Computed values

- KCrH3 [Pm-3m, #221]: LDA (VWN) (remark: doubtful) density of states within about 0.2 eV of the Fermi level 0.142 states/eV per atom, spin polarisation near the Fermi level 65.76 %